Simulation summary

According to r2SCAN meta-GGA, Ca2In2O5 (space group Pmm2) has a bulk modulus B0 of 96 GPa. According to r2SCAN+D3(BJ), W4Se7Te (space group Pm) has a cell length a of 5.758 angstrom, a cell length b of 3.328 angstrom, a unit cell dimension c of 13.27 angstrom, a volumetric mass density of 9.247 g/cm³, a mean distance to the closest neighbouring atom of 2.546 angstrom and a β angle of the conventional unit cell of 90.04 deg. At the PBE+U level, Hg4Gd3Ge (space group I4/mcm) shows a largest atomic spin magnetic moment of 7.000 Bohr magnetons. According to DFT-LDA, WHfO5 (space group Pmma) (at 2.5 GPa) (remark: doubtful: the gap is so narrow that the bands may be crossed or inverted) has a calculated bandgap of 0.08 eV. At the r2SCAN meta-GGA level, Pb2ZrTiO6 (space group P4/mmm) (remark: doubtful) shows an electron effective mass m* of 0.80 m0. According to DFT (PBE), Ga3AlIn4P6As2 (space group Pm) has a cell length a of 7.078 angstrom, a cell length b of 4.089 angstrom, a unit cell dimension c of 13.65 angstrom, a volumetric mass density of 4.402 g/cm³, a mean distance to the closest neighbouring atom of 2.464 angstrom and a β angle of the conventional unit cell of 99.98 deg. At the DFT (PBEsol) level, MgGeN2 (space group P3m1) (+1% biaxial strain in the (0001) plane) shows a strain energy of 2.193 meV atom⁻¹ and a mean in-plane stress (negative in compression) of 3.026 GPa. At the rev-vdW-DF2 level, platinum ditelluride (space group P-3m1) (+2% biaxial strain parallel to (10-10)) shows a lowest q = 0 optical phonon frequency ν_opt (minus sign if imaginary) of 99.08 cm^-1. At the DFT (PBEsol) level, Mg6S5Te (space group P3m1) (remark: doubtful) shows a low-frequency dielectric constant of 7.1. According to PET-OMat-S (machine-learned potential), SiGe5N8 (space group Pm) (uniaxially strained by +1.5% along [001], zero transverse strain) has a lowest q = 0 optical phonon frequency ν_opt (minus sign if imaginary) of 115.5 cm^-1. At the DFT (PBE) level, Sn2CuAg5 (space group Pm) (-1.2% [001] uniaxial strain) shows a cell length a of 5.174 angstrom, a cell length b of 4.828 angstrom, a unit cell dimension c of 5.957 angstrom, a volumetric mass density of 9.378 g/cm³, a mean distance to the closest neighbouring atom of 2.905 angstrom and a distance from silver to the closest atom in its first coordination shell of 2.870 angstrom. According to DFT (PBE), GaInNSb (space group Pmm2) has a lowest q = 0 optical phonon frequency ν_opt (minus sign if imaginary) of 68.81 cm^-1.